Simulation summary

Compound	Space group	Functional	Remark	Result
InKMo2O8	P-3m1, No. 164	rev-vdW-DF2+U	doubtful	hole effective mass (harmonic mean over directions) 2.966 m_0
Mg6ZrO8	Fm-3m	DFT-HSE06	doubtful	hole effective mass (harmonic mean over directions) 1.948 m_0
GePTe3	R-3	r2SCAN+D3(BJ)	doubtful: it relaxed to a cell whose proportions differ from the given one's by over 8%	hole effective mass (harmonic mean over directions) 0.510 m_0
Ag2GeMgS4	I-4, No. 82	DFT-PBEsol	-	hole effective mass (harmonic mean over directions) 0.586 m_0; Voigt–Reuss–Hill shear modulus 17.14 GPa; VRH Young's modulus 47.26 GPa; stiffness matrix element C11 79.03 GPa; stiffness matrix element C12 58.13 GPa
InKO2	P6_3/mmc, No. 194	N12	doubtful	hole effective mass (harmonic mean over directions) 1.856 m_0
AlInPSb	P222_1, No. 17	DFT-r2SCAN	-	hole effective mass (harmonic mean over directions) 0.177 m_0; Voigt–Reuss–Hill shear modulus 32.97 GPa; VRH Young's modulus 83.97 GPa; ν_VRH 0.274; estimated Vickers hardness (empirical correlation) 4.978 GPa
Cl6Cs2IrLi	P-3m1, No. 164	DFT-r2SCAN	doubtful	hole effective mass (harmonic mean over directions) 2.878 m_0
NaAg3SiSe4	P-43m	SCAN	-	hole effective mass (harmonic mean over directions) 0.645 m_0
GeNa2PbSe2Te2	Fmm2, No. 42	DFT-r2SCAN	-	hole effective mass (harmonic mean over directions) 0.458 m_0; maximum zone-centre vibrational frequency of the computational cell 265.5 cm⁻¹; E_mix (ref. Na2PbGeSe4 and Na2PbGeTe4, both Cm) -1.297 meV atom⁻¹
cubic perovskite BaO3Si	-	DFT-PBEsol	doubtful	hole effective mass (harmonic mean over directions) 0.891 m_0
CsLiI2	Immm	vdW-DF	doubtful	hole effective mass (harmonic mean over directions) 0.989 m_0
Ga3In2P3Se3	Pmm2, No. 25	AM05	-	hole effective mass (harmonic mean over directions) 0.393 m_0
AgLiO4Sr2	P4/mmm, No. 123	rVV10	-	hole effective mass (harmonic mean over directions) 1.029 m_0; Voigt–Reuss–Hill shear modulus 45.59 GPa; VRH Young's modulus 117.0 GPa; stiffness matrix element C11 223.2 GPa; stiffness matrix element C12 46.16 GPa
CaSiF6	R-3	r2SCAN+D3(BJ)-ATM	doubtful	hole effective mass (harmonic mean over directions) 7.845 m_0
As4BeMgSi2	I-4, No. 82	DFT-PBEsol	-	hole effective mass (harmonic mean over directions) 0.252 m_0; Voigt–Reuss–Hill shear modulus 38.22 GPa; VRH Young's modulus 97.30 GPa; maximum zone-centre vibrational frequency of the computational cell 479.1 cm⁻¹; E_mix (ref. MgSiAs2 and BeSiAs2, both I-42d) 45.49 meV atom⁻¹; ν_VRH 0.273
Cd3S3Se2Zn2	R3m, No. 160	DFT (LDA)	-	hole effective mass (harmonic mean over directions) 0.224 m_0
CuF4Mg	P2_1/c, No. 14	DFT-PBEsol	doubtful	hole effective mass (harmonic mean over directions) 7.832 m_0
Li2NaS2Se2V	Cmm2, No. 35	DFT (LDA)	doubtful	hole effective mass (harmonic mean over directions) 2.638 m_0
ScInN2	Pmmn	DFT-r2SCAN	-	hole effective mass (harmonic mean over directions) 0.593 m_0
AlBaGaSe4	P4/nbm, No. 125	DFT-PBEsol	-	hole effective mass (harmonic mean over directions) 0.583 m_0; Voigt–Reuss–Hill shear modulus 16.66 GPa; VRH Young's modulus 42.25 GPa; stiffness matrix element C11 49.79 GPa; stiffness matrix element C12 16.91 GPa; stiffness matrix element C13 16.45 GPa
KInH2F4	I422	vdW-DF2	-	hole effective mass (harmonic mean over directions) 0.962 m_0; Voigt–Reuss–Hill shear modulus 11.09 GPa; VRH Young's modulus 29.75 GPa; stiffness matrix element C11 46.43 GPa; stiffness matrix element C12 26.87 GPa
AgAlSeTe	I2_12_12_1, No. 24	DFT-PBEsol	-	hole effective mass (harmonic mean over directions) 0.304 m_0; Voigt–Reuss–Hill shear modulus 17.23 GPa; VRH Young's modulus 46.70 GPa; maximum zone-centre vibrational frequency of the computational cell 338.3 cm⁻¹; E_mix (ref. AgAlTe2 and AgAlSe2, both I-42d) 15.16 meV atom⁻¹; ν_VRH 0.355
In2Br4ICl	Cm	rVV10	doubtful	hole effective mass (harmonic mean over directions) 2.362 m_0
AlGa3InP5	Cm, No. 8	DFT-PBEsol	-	hole effective mass (harmonic mean over directions) 0.386 m_0; Voigt–Reuss–Hill shear modulus 46.19 GPa; VRH Young's modulus 116.4 GPa; maximum zone-centre vibrational frequency of the computational cell 433.0 cm⁻¹; E_mix (ref. Ga4AlP5 and In4AlP5, both Imm2) 9.914 meV atom⁻¹; ν_VRH 0.260